First-principles data

r²SCAN predicts that hexagonal CuMg3Y3Zn2 [No. 189] has a modulus of elasticity in shear of 31.6 GPa, a Young's modulus of 80.7 GPa, a Poisson's ratio σ of 0.28, a calculated density of 4.43 g/cm^3, a bulk modulus B of 60.6 GPa and a universal anisotropy index (5G_V/G_R + K_V/K_R − 6) of 1.8.
r2SCAN+rVV10 gives orthorhombic BaPdSr2 [No. 63] a modulus of elasticity in shear of 8.5 GPa, a Young's modulus of 22.0 GPa, a Poisson's ratio σ of 0.29, a calculated density of 4.27 g/cm^3, a bulk modulus B of 16.7 GPa and a universal anisotropy index (5G_V/G_R + K_V/K_R − 6) of 0.66.
r²SCAN predicts that tetragonal Al4AuY2Zn3 [No. 115] has a modulus of elasticity in shear of 46.9 GPa, a Young's modulus of 120 GPa, a Poisson's ratio σ of 0.28, a calculated density of 6.08 g/cm^3, a bulk modulus B of 90.6 GPa and a universal anisotropy index (5G_V/G_R + K_V/K_R − 6) of 0.34.
r²SCAN predicts that hexagonal Al3Cu2Y [No. 191] has a modulus of elasticity in shear of 78.5 GPa, a Young's modulus of 190 GPa, a Poisson's ratio σ of 0.21, a calculated density of 5.00 g/cm^3, a bulk modulus B of 108 GPa and a universal anisotropy index (5G_V/G_R + K_V/K_R − 6) of 0.06.
r²SCAN predicts that monoclinic Ca2GaIr2Sn3 [No. 8] has a modulus of elasticity in shear of 41.4 GPa, a Young's modulus of 106 GPa, a Poisson's ratio σ of 0.28, a calculated density of 8.60 g/cm^3, a bulk modulus B of 78.2 GPa and a universal anisotropy index (5G_V/G_R + K_V/K_R − 6) of 0.89.
r²SCAN gives Y8PtGa2 [C2/m] a modulus of elasticity in shear of 25.9 GPa, a Young's modulus of 67.6 GPa, a Poisson's ratio σ of 0.30, a calculated density of 5.82 g/cm^3, a bulk modulus B of 56.8 GPa and a universal anisotropy index (5G_V/G_R + K_V/K_R − 6) of 1.1.
r²SCAN gives orthorhombic RuSiY2 [No. 38] a modulus of elasticity in shear of 33.3 GPa, a Young's modulus of 88.9 GPa, a Poisson's ratio σ of 0.33, a calculated density of 5.81 g/cm^3, a bulk modulus B of 88.3 GPa and a universal anisotropy index (5G_V/G_R + K_V/K_R − 6) of 0.86.
r²SCAN predicts that Mg7Au2Sn [I4/mmm] has a modulus of elasticity in shear of 29.2 GPa, a Young's modulus of 74.7 GPa, a Poisson's ratio σ of 0.28, a calculated density of 5.22 g/cm^3, a bulk modulus B of 56.5 GPa and a universal anisotropy index (5G_V/G_R + K_V/K_R − 6) of 0.21.
r2SCAN+rVV10 gives SmB6O8[B(OH)3](OH)5 [P-1] a modulus of elasticity in shear of 24.1 GPa, a Young's modulus of 60.5 GPa, a Poisson's ratio σ of 0.26, a calculated density of 2.85 g/cm^3, a bulk modulus B of 33.6 GPa and a universal anisotropy index (5G_V/G_R + K_V/K_R − 6) of 3.9.
r²SCAN gives monoclinic Al2Ga4Y3 [No. 12] a modulus of elasticity in shear of 59.5 GPa, a Young's modulus of 142 GPa, a Poisson's ratio σ of 0.20, a calculated density of 5.21 g/cm^3, a bulk modulus B of 74.4 GPa and a universal anisotropy index (5G_V/G_R + K_V/K_R − 6) of 0.26.
r²SCAN predicts that tetragonal CuRh4 [No. 87] has a modulus of elasticity in shear of 123 GPa, a Young's modulus of 318 GPa, a Poisson's ratio σ of 0.29, a calculated density of 11.8 g/cm^3, a bulk modulus B of 256 GPa and a universal anisotropy index (5G_V/G_R + K_V/K_R − 6) of 0.50.
r²SCAN predicts that cubic Fe3V [No. 225] has a modulus of elasticity in shear of 88.9 GPa, a Young's modulus of 224 GPa, a Poisson's ratio σ of 0.26, a calculated density of 7.50 g/cm^3, a bulk modulus B of 154 GPa and a universal anisotropy index (5G_V/G_R + K_V/K_R − 6) of 0.40.